With DFT-r2SCAN, we obtain for RuSrO5 (space group P6422) a density of 3.75 g/cm³, an energy above competing phases of 53 meV/atom and a cohesive energy of 4.69 eV/atom.

With r2SCAN+rVV10, we obtain for SnInBSe5 (space group P-1) a density of 5.26 g/cm³, an energy above competing phases of 81 meV/atom and a cohesive energy of 3.60 eV/atom.

With DFT-r2SCAN, we obtain for ScMnN2 (space group I41/amd) a density of 5.02 g/cm³, an energy above competing phases of 44 meV/atom and a cohesive energy of 5.55 eV/atom.

Calculations on Sc2SnTe5 (space group Cm) (no spin) with r2SCAN+rVV10 yield a density of 5.72 g/cm³, a cohesive energy of 4.01 eV/atom and a states at Fermi level of 0.169 per eV per atom.

With DFT-r2SCAN, we obtain for TiInO (space group P321) a density of 6.14 g/cm³, a cohesive energy of 5.13 eV/atom and a states at Fermi level of 0.28 per eV per atom.

With DFT-r2SCAN, we obtain for Sc3CuO5 (space group P21/m) a density of 4.43 g/cm³, an energy above competing phases of 82 meV/atom and a cohesive energy of 6.57 eV/atom.

With r2SCAN+rVV10, we obtain for Bi4Al3Ta3 (space group C2/m) a density of 10.05 g/cm³, an energy above competing phases of 91 meV/atom, a cohesive energy of 4.75 eV/atom and a states at Fermi level of 0.37 per eV per atom.

With DFT-r2SCAN, we obtain for GaCr3Ti3Ge2 (space group P-62m) a density of 6.35 g/cm³, an energy above competing phases of 80 meV/atom, a cohesive energy of 4.27 eV/atom and a states at Fermi level of 0.50 per eV per atom.

With DFT-r2SCAN, we obtain for Be4LiP3 (space group R-3m) a density of 2.12 g/cm³, an energy above competing phases of 15 meV/atom and a cohesive energy of 3.81 eV/atom.

With r2SCAN+D4, we obtain for HgSbSe (space group R-3m) a density of 7.41 g/cm³, an energy above competing phases of 142 meV/atom and a states at Fermi level of 0.24 per eV per atom.

With vdW-DF-cx, we obtain for NbCuO3 (space group C2/m) a density of 4.98 g/cm³ and an energy above competing phases of 42 meV/atom.

Calculations on Ti2ZrFe2Ra3Ge2N6 (space group P4/nmm) with DFT-r2SCAN yield a density of 7.46 g/cm³, an energy above competing phases of 68 meV/atom, a cohesive energy of 5.10 eV/atom and a states at Fermi level of 0.20 per eV per atom.